First-principles data

orthorhombic Sr6Pt(CN2)2N3 (space group P21212); r2SCAN; electron mass (along c): 16 m_e; electron mass (along b): 48 m_e